AgAlGeSe₄ (I4̄); DFT-HSE06; calculated E_gap 2.39 eV; vs experiment: AgAlGeSe4 (phase not stated): band gap 2.02 eV
KCOF₃ (P2₁/c); HSE06+D3; calculated E_gap 8.55 eV
strontium iridium silicide (SrIr₂Si₂) (I4/mmm); DFT-r2SCAN; calculated E_gap 0.00 eV
NaGaGe₂O₆ pyroxene; HSE06 with spin-orbit coupling; calculated E_gap 4.80 eV